Computed values

Nb3SnS7Se [P3m1, No. 156] / r2SCAN+D3(BJ) / density: 4.705 g/cm³ / mean distance to the nearest neighbour: 2.512 Å / lattice constant a: 3.410 Å / lattice constant c: 24.57 Å / mean distance from the Nb site to its 6 nearest neighbours: 2.508 Å
InBAl3N5 [R3m, No. 160] / PET-MAD-S 1.6 (machine-learned potential) / volume: 10.5 Å³ per atom
BaSrFe4P2As2 [Amm2, No. 38] / PET-OMat-S (machine-learned potential) / formation energy: -0.67 eV per atom
CoPdAgIn [Pmmm] / DFT (LDA) (remark: doubtful: it relaxed to a cell whose proportions differ from the given one's by over 8%) / magnetic moment: 0.21 μB per atom
Zr2CuZn [P4/mmm, No. 123], constrained to the Zr2AuZn lattice / DFT-HSE06 (remark: without LO-TO splitting) / highest zone-center phonon: 154 cm⁻¹
ZrGa2 [Cmcm, No. 63] / DFT-PBEsol (remark: without LO-TO splitting) / highest zone-center phonon: 252 cm⁻¹
Sr2Zn3O5 [Immm] / DFT-r2SCAN / lowest optical phonon at the zone centre (negative if imaginary): -27.45 cm⁻¹
MgZn4Se2Te3 [R3m, No. 160] / DFT-PBEsol (remark: without LO-TO splitting) / highest zone-center phonon: 301 cm⁻¹
Ba2MgIn3 [Cm, No. 8], external pressure of 1.5 GPa / MACE-MPA-0 (machine-learned potential) / volume: 31.6 Å³ per atom
Mg3BiI3 [Pm, No. 6] / HSE12s / calculated band gap: 1.64 eV
CsCl-type CsH [Pm-3m, No. 221] / DFT-HSE06 / calculated smallest direct gap: 3.666 eV; vs experiment: CsH (Fm-3m): band gap = 4.4 eV (at zero pressure)
Hf3TiIr4 [Imm2, No. 44], ε_biax = -1% in the (100) plane / optB88-vdW / density of states within about 0.2 eV of the Fermi level: 0.697 states/eV per atom
InGa3AlAs5 [R3m, No. 160] / PET-OMAD-S (machine-learned potential) / formation energy: -0.29 eV per atom
ZrHf2S2Se4 [C2, No. 5] / rVV10 / formation energy: -1.42 eV per atom
VTl2F4 [I4/mmm] / DFT-r2SCAN / density of states within about 0.2 eV of the Fermi level: 0.177 states/eV per atom / spin polarisation near the Fermi level: 81.12 % / largest spin moment on one atom: 2.369 μB
Cr3N2 [R-3m, No. 166] / DFT-r2SCAN / lowest optical phonon at the zone centre (negative if imaginary): 138.8 cm⁻¹
Ba2SrZn3O6 [C2, No. 5] / DFT-r2SCAN / formation energy: -2.27 eV per atom
ScTiW [Imma, No. 74] / PET-OMat-S (machine-learned potential) / formation energy: 0.15 eV per atom
IrAgCuGa [F-43m, No. 216] / DFT-r2SCAN / density of states within about 0.2 eV of the Fermi level: 0.349 states/eV per atom / mean Fermi velocity: 7.811 10⁵ m/s / Drude plasma energy (mean over directions): 6.802 eV / resistivity times mean free path, ρλ (mean over directions): 9.320 10⁻¹⁶ Ω m²
Mg2Cd5S7 [R3m, No. 160] / DFT-r2SCAN / calculated band gap: 1.94 eV
BaSrCrTaO6 [F-43m, No. 216], external pressure of 4 GPa / DFT-PBEsol (remark: not the ground state) / magnetic moment: 0.30 μB per atom
HfZr2TiN4 [Pmm2, No. 25] / DFT-HSE06 / density of states within about 0.2 eV of the Fermi level: 0.291 states/eV per atom
Ba2MnO3 [Immm, No. 71] / PBEsol+U / calculated band gap: 0.00 eV
Cs2Cu2Cl2IBr [Amm2, No. 38], under uniaxial strain of +4.5% in the [001] direction / PET-MAD-S 1.6 (machine-learned potential) / lowest optical phonon at the zone centre (negative if imaginary): 36.69 cm⁻¹